DFT results

r2SCAN run on Al2 O6 Se1 (Pnnm, no. 58) finished: electron effective mass mn* (density of states) = 0.71 m₀, effective density of states in the conduction band at 300 K = 1.5e+19 per cm³, E_CB2 − E_CB1 = 0.14 eV, mh* = 1.8 m₀, mdh* = 2.1 m₀, VB effective density of states at 300 K = 7.5e+19 per cm³
r2SCAN run on Tl3PdF6 (I4/m) finished: electron effective mass mn* (density of states) = 6.8 m₀, effective density of states in the conduction band at 300 K = 4.5e+20 per cm³, energy difference from the first conduction band to the next with the same spin = 0.35 eV, mh* = 1.0 m₀, mdh* = 1.3 m₀, VB effective density of states at 300 K = 3.6e+19 per cm³
r²SCAN+U+rVV10 run on TlCdFe2Br8 (P1) finished: electron effective mass mn* (density of states) = 8.3 m₀, effective density of states in the conduction band at 300 K = 6e+20 per cm³, energy difference from the first conduction band to the next with the same spin = 0.02 eV, mh* = 42 m₀, mdh* = 11 m₀, VB effective density of states at 300 K = 8.9e+20 per cm³
r2SCAN run on Ba3SrMo4O16 (P1) finished: electron effective mass mn* (density of states) = 4.2 m₀, effective density of states in the conduction band at 300 K = 2.2e+20 per cm³, E_CB2 − E_CB1 = 0.07 eV, mh* = 5.7 m₀, mdh* = 8.4 m₀, VB effective density of states at 300 K = 6.1e+20 per cm³
r2SCAN run on Ca2 Fe1 H8 Sr1 (P-3m1, no. 164) finished: electron effective mass mn* (density of states) = 2.9 m₀, effective density of states in the conduction band at 300 K = 1.2e+20 per cm³, E_CB2 − E_CB1 = 0.53 eV, mh* = 22 m₀, mdh* = 39 m₀, VB effective density of states at 300 K = 6.1e+21 per cm³
r²SCAN+rVV10 run on Al1 Ga1 Se3 Te1 Zn1 (P1, no. 1) finished: electron effective mass mn* (density of states) = 0.28 m₀, effective density of states in the conduction band at 300 K = 3.8e+18 per cm³, E_CB2 − E_CB1 = 0.41 eV, mh* = 0.57 m₀, mdh* = 1.1 m₀, VB effective density of states at 300 K = 3.1e+19 per cm³
r2SCAN run on NaBi(SO4)2 (P21/m) finished: electron effective mass mn* (density of states) = 1.4 m₀, effective density of states in the conduction band at 300 K = 4.2e+19 per cm³, E_CB2 − E_CB1 = 0.32 eV, mh* = 3.1 m₀, mdh* = 7.5 m₀, VB effective density of states at 300 K = 5.1e+20 per cm³
r²SCAN+rVV10 run on Lu2SeS2 (Immm) finished: electron effective mass mn* (density of states) = 0.49 m₀, effective density of states in the conduction band at 300 K = 8.7e+18 per cm³, E_CB2 − E_CB1 = 1.34 eV, mh* = 0.60 m₀, mdh* = 1.0 m₀, VB effective density of states at 300 K = 2.5e+19 per cm³